{"compound": "LaLuAl4", "space_group": "F-43m", "method": "r2SCAN", "density [g/cm^3]": 5.60, "energy relative to competing phases [meV per atom]": 54, "cohesion energy [eV/atom]": 4.26, "N(EF) [per eV per atom]": 0.85}
{"compound": "Ni2EuP4", "space_group": "Fddd, orthorhombic", "method": "r2SCAN+rVV10", "density [g/cm^3]": 5.77, "energy relative to competing phases [meV per atom]": 4, "cohesion energy [eV/atom]": 4.55, "N(EF) [per eV per atom]": 0.43}
{"compound": "La3PI3", "space_group": "P-31m, trigonal", "method": "r2SCAN+rVV10", "heat of formation [eV/atom]": -1.61}
{"compound": "Na3AsS4 (sodium tetrathioarsenate)", "space_group": "P-42_1c, tetragonal", "method": "G0W0 with the Bethe-Salpeter equation (from r2SCAN)", "theoretical optical bandgap at the G0W0/BSE level [eV]": 3.16, "lowest direct exciton energy (G0W0+BSE) [eV]": 3.16, "theoretical binding energy of the exciton associated with the optical gap [eV]": 0.46}
{"compound": "OsFeU2", "space_group": "P2_13, cubic", "method": "r2SCAN", "shear modulus G [GPa]": 44, "E-modulus [GPa]": 120}
{"compound": "Na3Cr2MoO6", "space_group": "C2/m", "method": "r2SCAN", "heat of formation [eV/atom]": -2.13}
{"compound": "Pb2YLi", "space_group": "P4/nmm, tetragonal", "method": "r2SCAN", "cell volume per atom [Å³/atom]": 25.2}
{"compound": "BiIn5AuAg2", "space_group": "I-4m2, tetragonal", "method": "PBEsol, at 300 K with vibrations", "finite-temperature volume V at 300 K (DFT-PBEsol, vibrations included) [Å³/atom]": 24.77}